Computed values

1. CuSc5Se8 in F-43m: r2SCAN meta-GGA elastic modulus c11 87.7 GPa, elastic modulus c12 56.8 GPa, elastic modulus c44 28.5 GPa
2. SrZnOS in Cmc21: r2SCAN meta-GGA elastic modulus c44 27.1 GPa, elastic modulus c55 22.4 GPa, elastic modulus c66 43.2 GPa
3. AlNb3As6O24 in R3: r2SCAN meta-GGA elastic modulus c15 1.6 GPa
4. SnBiBS4 in P21: r2SCAN+rVV10 and r2SCAN elastic modulus c46 0.0 GPa
5. Al2Sr2O5 in Ima2: r2SCAN meta-GGA elastic modulus c11 168 GPa, elastic modulus c12 120 GPa, elastic modulus c13 114 GPa, elastic modulus c22 249 GPa, elastic modulus c23 53.3 GPa, elastic modulus c33 278 GPa
6. Hf2ZrPt4Sb4 in I-42m: r2SCAN meta-GGA elastic modulus c11 185 GPa, elastic modulus c12 98.9 GPa, elastic modulus c13 96.8 GPa, elastic modulus c33 182 GPa, elastic modulus c44 59.7 GPa, elastic modulus c66 66.2 GPa
7. beryllium dihydroxide in P212121: r2SCAN meta-GGA elastic modulus c44 51.9 GPa, elastic modulus c55 61.5 GPa, elastic modulus c66 35.1 GPa
8. Ca5(BO3)3F in Cm: r2SCAN meta-GGA elastic modulus c44 17.4 GPa, elastic modulus c55 39.0 GPa, elastic modulus c66 52.7 GPa, elastic modulus c15 3.0 GPa, elastic modulus c25 -1.7 GPa, elastic modulus c35 4.2 GPa
9. BeHgS2 in Pna21: r2SCAN meta-GGA elastic modulus c44 30.5 GPa, elastic modulus c55 28.0 GPa, elastic modulus c66 34.3 GPa
10. Ca11Mn2N10 in Cm: r2SCAN and HSE06 elastic modulus c46 -7.2 GPa
11. BeMgSi2P4 in I-4: r2SCAN meta-GGA elastic modulus c11 137 GPa, elastic modulus c12 59.2 GPa, elastic modulus c13 66.1 GPa, elastic modulus c33 137 GPa, elastic modulus c44 66.7 GPa, elastic modulus c66 61.7 GPa
12. NH4NaPO3F·H2O in Pc: r2SCAN+rVV10 and r2SCAN elastic modulus c44 9.0 GPa, elastic modulus c55 14.5 GPa, elastic modulus c66 18.3 GPa, elastic modulus c15 1.8 GPa, elastic modulus c25 2.2 GPa, elastic modulus c35 2.4 GPa